DFT results

## UHf4C5 [R-3m]
r2SCAN+rVV10 results
theoretical bandgap: 0.00 eV